At the r²SCAN+rVV10 level, Sn3(SO4)2(SeO4)4 in P-1 shows a mass density of 4.18 g/cm^3, a formation energy ΔEcp relative to the most competing phases of 37 meV/atom and an E_coh of 4.02 eV per atom.
According to DFT (r2SCAN), a (1 0 2) slab of MgBeSi2P4 in I-4 has a surface energy σ of 0.98 J/m^2.